Calculated properties

HSE06 ΔSCF on r²SCAN geometries predicts that an O atom (neighbours Ga at 1.90 Å (which has 4 O), Zn at 1.94 Å (4 O), Ga at 2.06 Å (5 O), In at 2.41 Å (5 O)) in amorphous In-Ga-Zn oxide (In:Ga:Zn = 1:1:2) (defect-free, quenched sample 8) (remark: not checked against measurements; a learned potential made the glass) has a ΔE_B(O 1s) with respect to the pristine-film O average of 0.23 eV.
r²SCAN ΔSCF on HSE06 geometries gives an added N atom (bonded to 1 Ga at 1.87 Å, 2 Zn at 1.97 to 2.04 Å and 1 Hf at 2.08 Å; 0.9 Å into the amorphous InGaZn4O7 from the interface) at an O vacancy with added N (charge -1; 0.9 Å into the amorphous InGaZn4O7 from the interface) in a stack of bilayer of a-HfO2 on top of a-InGaZn4O7 (remark: atoms' shifts narrowly missed their lab check; one small model of the interface) a XPS binding energy of N 1s from the valence-band edge of amorphous InGaZn4O7, with single-line calibration to experiment of 394.32 eV.
r²SCAN with half a core hole gives an O atom (neighbours Ga at 1.89 Å (which has 5 O), Zn at 2.05 Å (4 O), Zn at 2.10 Å (5 O), In at 2.19 Å (4 O)) in amorphous InGaZnO4 (cooled at 3 K/ps) (defect-free, quenched sample 7, 1 eV broadening, energy scale calibrated to ZnO's measured peak) (remark: not checked against measurements; a learned potential made the glass) a σ_peak (O K-edge absorption, 1st of 3 peaks) of 1.15 Mb, an O K-edge XANES peak height (absolute cross section, 2nd of 3 peaks) of 1.02 Mb and a peak absorption cross section σ_peak at the oxygen K edge (3rd peak out of 3) of 0.69 Mb.
r²SCAN with semicore states predicts that an O atom (bonded to 1 In, 1 Ga and 1 Zn at 1.81 to 2.08 Å) in amorphous indium gallium zinc oxide with an atomic ratio of In:Ga:Zn = 2:3:1 (melt-quench model no. 7, without defects) (remark: such values missed their lab check; a learned potential made the glass) has an oxygen-17 quadrupolar coupling C_Q of -5.21 MHz.
r²SCAN+rVV10 on r²SCAN geometries predicts that an extra Ti atom in porous organosilicate glass (SiCOH) with two methyl groups to three Si (charge +1, Fermi level at mid-gap, mean over cells' lowest sites) (remark: not checked against measurements; the glass is a bond-switching model) has an insertion energy relative to bulk Ti of 1.57 eV and an incorporation energy relative to an isolated Ti atom of -3.31 eV.
B2GP-PLYP-D3(BJ)//ωB97X-D3(BJ) predicts that the gas-phase dissociation SiF3(iPr-amd) → SiF3 + iPr-amd (iPr-amd: N,N'-diisopropylacetamidinato) (remark: not checked against measurements) has a 0 K bond dissociation energy of 4.84 eV.
ωB97M-V//ωB97X-D3(BJ) predicts that the gas-phase dissociation CoCp(CO)(thf)⁺ → CoCp(CO)⁺ + THF (thf: tetrahydrofuran) (remark: not checked against measurements; a ground state's spin is unsure) has a 0 K dissociation energy of 1.92 eV.
PW6B95-D3(BJ)//ωB97X-D3(BJ) predicts that the association complex formed by TaH3Cl2 and AlH3 in the gas phase before they exchange ligands to yield TaH4Cl and AlH2Cl (multiplicity: singlet) (remark: not checked against measurements) has an enthalpy at 298 K with respect to the infinitely separated reactants of -158.5 kJ mol⁻¹.
DFT (r2SCAN) gives an O atom (bonded to 2 In and 2 Zn; 3.74 Å from the defect) at interstitial H (charge -1; as a hydroxyl; nearest metals In at 2.5 Å, In at 2.7 Å, In at 2.8 Å, In at 2.8 Å and In at 3.1 Å) in amorphous In-Zn oxide (In:Zn = 1:1) (remark: not checked against measurements; a learned potential made the glass; it may ionize in a larger cell; metals trap two of the electrons, and in HSE06 such forms are almost never as stable as charge +1; without the cell's charged background, about 0.2 eV higher per unit of positive charge; with the core hole its sign may differ) an initial-state ΔBE(O 1s) vs. the O mean in the defect-free film of -0.48 eV and a defect-induced initial-state shift in the O 1s binding energy of the same atom of -0.19 eV.
rev-vdW-DF2 predicts that the transition state for diffusion of H into the Si-terminated MnP-type RhSi(011) surface (axes b < a < c, the most weakly bound atom of an adsorbed layer of 10.1 H atoms/nm² (8 per cell), with the others left on the surface, between its most stable site up to 2.15 Å deep and that 2.15 to 4.3 Å deep) has a vibrational wavenumber of H in the frozen host (lower of two modes normal to the path) of 521 cm^-1 and a larger of the two hydrogen normal-mode frequencies transverse to the reaction path with the host immobilized of 1704 cm^-1.
hybrid DFT (HSE06) gives Si on Al's site next to Zn on Al's site in alpha-Al2O3 (space group R-3c) (charge -1, spin 1/2, about C1 symmetry, nucleus: O with 3 Al at 1.79 to 1.91 Å, 2.36 Å from the atom with the most spin) (remark: this charge is never the stable one) a ¹⁷O isotropic hyperfine coupling constant of -111 MHz, an electron–nuclear dipolar coupling constant T for ¹⁷O (A∥ = A_iso + 2T) of -13.5 MHz, a ¹⁷O quadrupolar coupling constant C_Q of 2.60 MHz, an electric field gradient asymmetry parameter of 0.74, an atomic spin population (Voronoi partitioning) of 0.099 electrons and a site-projected net spin of s character (PAW sphere) of 0.012 electrons.
r²SCAN on HSE06 geometries predicts that a Fe–Si defect pair (FeGa–SiGa) in β-gallia (space group C2/m, No. 12) (charge +1, spin 5/2, on the Ga site with 4 O at a mean 1.84 Å and the Ga site with 6 O at a mean 2.00 Å, about Cs symmetry, nucleus: O with 3 Ga at 1.87 to 2.09 Å and 1 Fe at 2.12 Å, 2.12 Å from the atom with the most spin, mean of 2 alike) (remark: in a test radical the isotropic part was over 25% off the all-electron value) has a ¹⁷O isotropic hyperfine coupling constant of -10.9 MHz and an electron–nuclear dipolar coupling constant T for ¹⁷O (A∥ = A_iso + 2T) of -2.65 MHz.
optB86b-vdW on r²SCAN geometries gives vacancy-mediated Ta diffusion in Ni2Si (dinickel silicide) (space group Pnma, No. 62) (substitutional on the Ni site, paired with a Ni vacancy, b < a < c setting, chemical potentials limited by the elemental phases or spontaneous vacancy formation, competing compounds neglected) (remark: the same calculation in r2SCAN missed its lab check; diffusion in real samples may be far faster) an E_a for diffusion, equilibrium c_v, Ni-rich of 2.61 eV and an E_a for diffusion, equilibrium c_v, Si-rich of 1.80 eV.
rev-vdW-DF2 predicts that the reaction Mo((CH3)3CN)2(N(CH3)2)2* → Mo((CH3)3CN)2(CH3NCH2)(N(CH3)2)* + H* on Mo(321) precovered with 7.8 O per nm² (1.67 nm² cell) (remark: this method missed its lab check on clean surfaces' barriers; the layer rearranges into a higher form than its reference, and a lower one may exist; it may split as it lands) has an E_TS − E_IS, with the adsorbed reactant as initial state of 0.82 eV.
DFT (PBEsol) gives one Ag adatom on the clean monoclinic ZrO2(-111) surface (remark: the same calculation in r2SCAN+rVV10 missed its lab check on metal adatoms) an adatom adsorption energy, E_ads = E(slab+atom) − E(slab) − E(atom) of -0.729 eV.
DFT (r2SCAN) predicts that an O atom (bonded to 1 In and 2 Ga; 3.75 Å from the defect) at an O vacancy holding two H (charge 0; as two H on metals; the missing O was bonded to 1 In and 2 Ga; nearest metals Ga at 2.1 Å, In at 2.1 Å, Ga at 2.4 Å, Ga at 3.2 Å and In at 3.7 Å) in amorphous indium gallium zinc oxide with an atomic ratio of In:Ga:Zn = 3:2:1 (remark: not checked against measurements; a learned potential made the glass; with the core hole its sign may differ) has an initial-state ΔBE(O 1s) vs. the O mean in the defect-free film of 0.22 eV and a defect-induced initial-state shift in the O 1s binding energy of the same atom of 0.12 eV.